Computed values

Calculations on Ni2PtPd (space group R-3m, No. 166) with r2SCAN+rVV10 yield a net magnetic moment μ of 0.57 μB per atom.